Simulation summary

Calculations on Ag$_2$AlBS$_4$ (#82) with r²SCAN yield a G of 23 GPa and an elastic modulus (E) of 64 GPa.
With r²SCAN, we obtain for CsDyO$_2$(0001) surface (#194) a specific surface energy of 0.34 J m-2.
With r²SCAN, we obtain for Sc$_5$GeTe$_4$(310) surface (#87) a work function φ of 3.47 eV.
With HSE, we obtain for CdBe$_4$Te$_5$ (#119) a calculated direct gap E$_g$^dir of 2.50 eV.